Simulation summary

| Formula | System | Functional | Remark | Ec − ε(+2/0) [eV] | Depth of the ε(+2/0) transition level below the CBM, after any downhill hop at each charge [eV] |
|---|---|---|---|---|---|
| O vacancy occupied by two H atoms in amorphous InGaZnO₄ with a cooling rate of 3 K ps⁻¹ | mean value over the sites | HSE06 (relaxed in HSE06) | a learned potential made the glass; not checked against measurements; the RPA puts such levels lower in energy | -0.48 | -0.42 |